r2SCAN+rVV10 shifted to the HSE06 gap gives AlAuLa<sub>2</sub>Te<sub>5</sub> (space group Cmc2<sub>1</sub>, #36) a n<sub>a</sub>(589 nm) of 4.08, an index of refraction along b at a wavelength of 589 nm of 4.32 and a real part of the refractive index for E ∥ c at 589 nm of 3.96.
r2SCAN+rVV10 shifted to the HSE06 gap gives I<sub>5</sub>K<sub>4</sub>Tl (space group I4/m, #87) an index of refraction at 589 nm for light polarized perpendicular to the c-axis of 1.91 and a real part of the refractive index for E ∥ c at 589 nm of 1.95.
r2SCAN shifted to the HSE06 gap gives SrTi(BO3)2 (space group R-3) an index of refraction at 589 nm for light polarized perpendicular to the c-axis of 1.95 and a real part of the refractive index for E ∥ c at 589 nm of 1.83.
r2SCAN+rVV10 shifted to the HSE06 gap gives HgI<sub>4</sub>In<sub>2</sub>Sn (space group C2/m, #12) a n (λ = 589 nm, E at 33° to a) of 3.34, a refractive index (589 nm, 55° from c) of 3.54 and an index of refraction along b at a wavelength of 589 nm of 4.29.
r2SCAN shifted to the HSE06 gap predicts that KMgPO<sub>4</sub>·H<sub>2</sub>O (space group Pmn2<sub>1</sub>, #31) has a n<sub>a</sub>(589 nm) of 1.57, an index of refraction along b at a wavelength of 589 nm of 1.56 and a real part of the refractive index for E ∥ c at 589 nm of 1.57.
r2SCAN+rVV10 shifted to the HSE06 gap gives C<sub>2</sub>H<sub>4</sub>Ba<sub>2</sub>F<sub>2</sub>O<sub>6</sub>S<sub>2</sub> (space group P2<sub>1</sub>/c, #14) a refractive index (589 nm, 38° from c) of 1.62, an index of refraction along b at a wavelength of 589 nm of 1.63 and a n (λ = 589 nm, E at 22° to a) of 1.64.
r2SCAN+rVV10 shifted to the HSE06 gap gives ordered PbTe<sub>0.5</sub>Se<sub>0.25</sub>S<sub>0.25</sub> (space group P2/m, #10) a n(589 nm, E ⊥ ab) of 6.19, an index of refraction along b at a wavelength of 589 nm of 6.50 and a n<sub>a</sub>(589 nm) of 6.50.
r2SCAN+rVV10 shifted to the HSE06 gap predicts that C15H15ClN4O4 (space group P-1) has a n (λ = 589 nm, E at 52° to b) of 1.57, a n (λ = 589 nm, E at 31° to a) of 1.97 and a refractive index (589 nm, 32° from c) of 4.02.